Computed values

formula; symmetry; system; theory; remark; result
initially unpassivated ruthenium (10-10) surface with sulfur adsorbed to an areal density of 4.4 atoms/nm²; -; 0.92 nm² cell; r2SCAN+rVV10; "from a provisional projection; r2SCAN+rVV10's magnetism here may be an artefact"; "initial-state average ICOHP of the back bonds to Ru left unbroken, for surface Ru that gains 1 added S neighbors -1.60 eV; mean ICOHP per intact Ru–Ru back bond in the modified surface, surface Ru carrying 1 added S -1.50 eV"
sapphire (Al₂O₃); -; Rh in an interstitial position (Rhᵢ), charge +2, spin 1/2, about Ci symmetry, nucleus: O with 4 Al at 1.85 to 1.98 Å, 4.67 Å from the atom with the most spin, mean of 2 alike; HSE; -; "smallest-magnitude principal value of the ¹⁷O hyperfine tensor -2.79 MHz; principal component of A(¹⁷O) with the second-largest magnitude -2.83 MHz; oxygen-17 hyperfine interaction tensor eigenvalue farthest from zero -4.99 MHz; core spin-polarisation contribution to A_iso(¹⁷O) 0.43 MHz"
θ-TaN(0001), with a full layer of NH in the places of the next N; -; "reaction N-Ta(NMe2)4* + H → N-Ta(NMe2)3(NMeCH2)* + H2 (hydrogen abstraction by a radical; following N-H* + Ta(NMe2)5 → N-Ta(NMe2)4* + HNMe2; the grafted Ta is bonded to one N of the surface), 0.89 nm² cell"; r2SCAN+rVV10; -; zero-point vibrational energy (ZPVE) correction to the barrier height, measured from the adsorbed state -0.06 eV
an extra Y atom in phosphosilicate glass with one P to eight Si; -; charge +3, mean over cells' lowest sites; r²SCAN; "this method missed its lab check; the glass is a bond-switching model"; nearest-neighbour distance from Y 2.13 Å
InGaZnO₄ quenched into the amorphous state at 3 K ps⁻¹; -; O atom (bonded to 3 In and 1 Zn at 2.01 to 2.23 Å), defect-free, quenched sample 6; r2SCAN with semicore states; "such values missed their lab check; a learned potential made the glass"; electric quadrupole coupling constant C_Q of the O-17 nucleus 2.51 MHz
fifth intermediate in the aqueous cleavage of the Si-N bond of SiF3-NHSi(OH)3 (a cluster model of silicon nitride) by water (helped by H3PO4); -; "3 further explicit waters, etchant at 1 mol/L, associative path; at this point: adduct"; ωB97M-V/SMD//B3LYP-D4; -; "Si-N Wiberg bond order (bond to the leaving group) 0.44; IAO net charge q(Si) of the central atom 1.95 e; IAO atomic charge on the departing N atom -0.97 e"
wurtzite AlN; P6₃mc; Al-site Y (Y_Al), charge +1, spin 1/2, about Cs symmetry, nucleus: Al with 4 N at 1.87 to 1.90 Å, 4.53 Å from the atom with the most spin, mean of 2 alike; HSE; the isotropic part lacks core polarization; "aluminum-27 A-tensor principal value closest to zero -0.85 MHz; intermediate-magnitude principal value of the ²⁷Al hyperfine tensor -0.93 MHz; aluminum-27 A-tensor principal value with the largest magnitude 4.56 MHz"
reaction MoCp(CO)2(NO)* → MoCp(CO)2* + NO* on Mo(321) precovered with 10.8 H per nm²; -; 1.67 nm² cell; harmonic transition-state theory on RPBE//rev-vdW-DF2; "a lower path, on which other bonds change too, may exist; may be too fast, as any rise to the separated fragments isn't counted"; log10 of the reactive uptake coefficient at 300 °C, excluding site blocking by the layer -3.2
monoclinic Ga₂O₃; -; Mg–Hf defect pair (Mg_Ga–Hf_Ga), in its lowest form at each charge; HSE; not checked against measurements; "transition level ε(+1/0) measured from the VBM 0.49 eV; pressure coefficient of ε(+1/0) − E_V -8 meV/GPa; pressure derivative of the (+1/0) level depth below the conduction-band minimum 54 meV/GPa"
the reaction Ti(CH3)2Cp2* → Ti(CH3)Cp2* + CH3* on Si-terminated C54-TiSi2(111) precovered with 13.2 H per nm²; -; 1.82 nm² cell; r2SCAN+rVV10//rev-vdW-DF2; "the same calculation in rev-vdW-DF2 missed its lab check on clean surfaces' barriers; the layer has a lower arrangement that the search missed; the surface itself rearranges; counts from the reactant's rearranged layer; the top may be too high, as its layer is in a higher form than the reactant's; the search may have missed a lower arrangement of the layer; may include a further rebuilding of the surface; only an estimate, as no saddle converged"; transition-state destabilisation relative to the clean surface, both energies referenced to the gas (positive = less stable) 0.93 eV
R3m γ-InSe with 6.25% Cd_In (Cd concentration 1.1×10²¹ cm⁻³); -; bulk layered crystal, periodic array of neutral dopants, site beside 3 Se and 1 In (in its layer's lower half, along z), at the undoped r2SCAN+rVV10 lattice, site symmetry 3m, no spin-orbit coupling; TASK on r2SCAN+rVV10 geometries; "not checked against measurements; another form is close in energy, and other methods may prefer it"; free-hole count per dopant 1
cubic TiN; Fm-3m; N-site Cd (Cd_N); r²SCAN; not checked against measurements; solution energy of Cd relative to bulk Cd and N₂ 10.69 eV
amorphous In-Ga-Zn oxide (In:Ga:Zn = 2:1:3); -; "O atom (bonded to 1 In, 1 Ga and 2 Zn; to 1 In and 2 Zn without the defect; 2.61 Å from the defect) at interstitial H (charge -1; as H on metal; nearest metals Zn at 1.6 Å, Zn at 1.7 Å, Ga at 2.5 Å, Zn at 2.5 Å and Ga at 3.0 Å)"; LAK on r2SCAN geometries; "such values missed their lab check; a learned potential made the glass; usually not the lowest form at this charge"; electric quadrupole coupling constant C_Q of the O-17 nucleus -1.92 MHz
single H atom on free-standing monolayer 1H-MoS₂ with O substituting one S in the top layer; -; -; rev-vdW-DF2 on r2SCAN+rVV10 geometries; "r2SCAN+rVV10 missed the one such barrier measured; partly strain, at r2SCAN+rVV10's lattice constant"; "relative energy ΔE at the permeation TS (vs. free atom) 0.10 eV; through-sheet TS energy relative to ½ H₂ 2.52 eV; transmission transition-state energy referenced to the adsorbed atom on the undefected layer 0.88 eV"
β-Si₃N₄(0001) with 6.0 NH₂/nm² and 6.0 NH/nm²; -; "band of the bend of NH bonded to two Si (mixed with the antisymmetric Si-N stretch of NH bonded to two Si; the lower in wavenumber of 2 such; one mode per cell) at the reacting site after the step Ru(chd)(CO)3 → Ru(chd)(CO)2* + CO (chd = 1,3-cyclohexadiene), 1.5 nm² cell"; GGA-PBEsol; "not checked against measurements; the product may have lower forms"; infrared intensity I_⊥ (per cell, field perpendicular to the surface plane) 9.9 km/mol
bare NiSi(010), in the setting Pnma, whose b is the shortest axis; -; "surface Si atom (bonded to 4 Ni and Si, and to C of the adsorbate; 0.1 Å above the adsorbate-free surface's top heavy atom) beside intact adsorbed CF3, coverage 0.89 per nm²"; PBEsol ΔSCF on r2SCAN+rVV10 geometries; "its lab check passed, but had no case like this; the thin slab distorts; the surface is metastable, as it has a lower form; at best metastable, as a reacted form is lower"; "Si 2p3/2 core-level binding energy relative to E_F (calibrated against one experimental peak) 99.52 eV; ΔE_B(Si 2p3/2) relative to the substrate line -0.24 eV"
amorphous In-Zn oxide (In:Zn = 1:1); -; "O atom (bonded to 3 In and 1 Zn; 2.98 Å from the defect) at an O vacancy holding two H (charge 0; as two H on metals; the missing O was bonded to 3 In; nearest metals In at 1.9 Å, In at 2.3 Å, In at 2.4 Å, Zn at 3.2 Å and Zn at 3.3 Å)"; r²SCAN; "such values missed their lab check; a learned potential made the glass; includes a lasting rearrangement of the glass"; "electric quadrupole coupling constant C_Q of the O-17 nucleus -2.45 MHz; asymmetry parameter of the nuclear quadrupole interaction 0.53"
gas-phase SiH₃N(CH₃)₂ + CH₃SH ⟶ SiH₂(N(CH₃)₂)(SCH₃) + H₂; -; -; ωB97X-D3(BJ); -; "Si–H interatomic distance for the bond that reacts in the first reactant 1.49 Å; MBO of the reacting Si–H bond in reactant 1 0.95; Si Hirshfeld charge (first reactant) 0.34 e; length of the hydrogen–sulfur bond that reacts in the second reactant 1.34 Å; MBO of the reacting H–S bond in reactant 2 0.98"
amorphous In-Ga-O with In:Ga = 3:1; -; "In atom (bonded to 5 O; 3.11 Å from the defect) at interstitial H (charge +1; as a hydroxyl; nearest metals In at 2.6 Å, Ga at 2.6 Å, Ga at 2.7 Å, In at 2.9 Å and In at 2.9 Å)"; r²SCAN; "such values missed their lab check, which had only other elements; a learned potential made the glass"; "¹¹⁵In NMR quadrupolar coupling parameter C_Q -95 MHz; asymmetry parameter of the nuclear quadrupole interaction 0.87"
clean tantalum (110) surface; -; ordered monolayer of C6H6O (R-OH → RO* + ½ H2, R = phenyl), 5.21 molecules per nm², 2 per cell; rev-vdW-DF2; -; "average number of bonds anchoring the adsorbate to the surface 3 per molecule; avg. bond length, adsorbate O to substrate Ta 2.26 Å"
gas-phase electron-impact dipolar dissociation of NbCl₅(C5H5N) to NbCl₅⁻ + C5H5N⁺ + e⁻; -; py: pyridine; PBE0-D3(BJ)//ωB97X-D3(BJ); not checked against measurements; minimum energy thermochemically required for the reaction at 0 K 6.90 eV
antipolar Pbca phase of Hf₀.₅Zr₀.₅O₂ with Y and Ta substituted on 6.25% and 6.25% of the cation sites, respectively; -; clamped to the polar phase's (001) plane at +2% biaxial strain, in its own lowest orientation, one quasi-random Hf14Zr14Y2Ta2O64 cell; r2SCAN+rVV10; not checked against measurements; total energy relative to the ferroelectric orthorhombic (Pca2_1) film -21.3 meV per formula unit
m-HfO₂; -; Zr–Sc defect pair (Zr_Hf–Sc_Hf), charge 0, spin 1/2, about C1 symmetry, nucleus: Zr with 7 O at 2.02 to 2.28 Å, part of the defect, 3.77 Å from the atom with the most spin; HSE; "the isotropic part is numerically unsure by about 3 MHz; the isotropic part lacks core polarization"; isotropic hyperfine parameter a for zirconium-91 0.42 MHz
amorphous indium gallium zinc oxide with an atomic ratio of In:Ga:Zn = 2:3:1; -; O atom (bonded to 3 In and 1 Zn at 2.01 to 2.17 Å), defect-free, quenched sample 5; LAK on r2SCAN geometries; "such values missed their lab check; a learned potential made the glass"; electric quadrupole coupling constant C_Q of the O-17 nucleus 0.90 MHz
hydrogen interstitial close to the amorphous Y₂O₃/amorphous SiO₂ interface; -; 2.0 Å into the amorphous SiO2 from interface 1, bonded to 1 O at charge +1, bonded to 1 Si at charge -1; HISS; "one site in one model; a metastable level in HSE06; includes a wider rearrangement of the stack; the H stays a proton, with its electrons on the stack's own atoms; the same calculation in HSE06 missed its lab check"; defect level (+1/0) above E_V of a-Y₂O₃ 5.50 eV
amorphous Ta3N5; -; reaction Ta-N + H2S → Ta-SH + H-N of one molecule with one Ta-N bond, lowest found in a search over such bonds; PBE0-D3(BJ) on r2SCAN+rVV10 geometries; "barely checked against measurements; a learned potential made the glass; probably about 0.2 eV too low, to judge by coupled cluster on molecules; the search is unsure in glasses with a metal; the molecule may have easier ways to react; the attacked bond doesn't fully break"; E_TS (vs. free gas + empty glass) 1.51 eV
Si-site Sb at the commensurate MoSi₂(110)/TaN(0001) heterointerface, with tetragonal MoSi₂ and Ta-terminated TaN of WC type; -; substituting on the most compressed Si site, one solute atom per 0.71 nm², matched at 4:9 surface cells, rotated by 0.1°, TaN strained by 2.8% and 2.5%; r²SCAN; "not checked against measurements; an idealized interface, with no sites tried inside the TaN"; segregation energy relative to a substitutional site in bulk MoSi₂ (negative = favorable segregation) 0.38 eV
first-order saddle point on the gas-phase ligand-exchange pathway from B(CH₃)₃ + SiCl(CH₃)₃ to BCl(CH₃)₂ + Si(CH₃)₄; -; singlet path; ωB97X-D3(BJ); -; "imaginary frequency magnitude 102 1/cm; H–Si bond length (additional bond between the reactants) 1.95 Å; Mayer bond index of the additional H–Si bond joining the two reactants 0.20; total Hirshfeld charge of the reactant 1 fragment -0.14 e"
rutile GeO2; P42/mnm; Zn on Ge's site, net spin 2 μB at charge 0 and 1 μB at charge -1, in a metastable form at charge 0; DD-r2SCAN; "a lower electronic state was found; such values missed their lab check"; "effective phonon energy ħΩ in charge state 0, along the 0/-1 configuration coordinate 35 meV; reorganization energy in charge state -1, from the optimized geometry of charge state 0 1.54 eV; electron–phonon coupling strength (Huang–Rhys factor) in charge state -1, from the geometry of charge state 0 40; effective phonon energy ħΩ in charge state -1, along the 0/-1 configuration coordinate 34 meV; FWHM at 0 K of the luminescence from electron capture by a centre of charge 0 0.57 eV"
Nb atom dissolved interstitially in amorphous Cu₅₀Zr₅₀; -; relaxed from the largest voids, mean over sites; r²SCAN; "this method missed its lab check; a learned potential made the glass; other atoms move most in some hops; single hops understate the barrier to diffusion"; lowest single-hop migration barrier 0.77 eV
amorphous Ga-Zn-O with Ga:Zn = 5:1; -; "O atom (bonded to 3 Ga; 3.03 Å from the defect) at an O vacancy (charge 0; the missing O was bonded to 3 Ga; nearest metals Ga at 1.4 Å, Ga at 1.6 Å, Ga at 2.6 Å, Ga at 3.3 Å and Ga at 3.3 Å)"; HSE06 on r2SCAN geometries; "such values missed their lab check; a learned potential made the glass; includes a lasting rearrangement of the glass"; electric quadrupole coupling constant C_Q of the O-17 nucleus 2.97 MHz
a-Si₂N₂O (1.7 NH₂ nm⁻², 3.4 OH nm⁻², 3.4 NH nm⁻²); -; etch step (*N)(*O)2Si(NH2) + H2O(g) → (*O)2Si(NH2)(OH) + *NH (H2O breaking the Si-N back bond), at the Si that starts bonded to O at 1.63, O at 1.64, N at 1.71 and N at 1.72 Å, whose 1.72 Å bond breaks, 1.18 nm² cell; rev-vdW-DF2//r2SCAN+rVV10; "r2SCAN+rVV10 missed its lab check on barriers; a higher saddle may lie on the way; its edge-sharing tetrahedra may be unusually reactive; one patch of a glass that a learned potential made; one site of one small amorphous model; the surface is metastable, as it has a lower form"; "activation energy E_a with respect to the adsorbed reactant state 1.52 eV; E_TS (relative to separated reactants) 0.68 eV; E_a (reverse) 0.61 eV"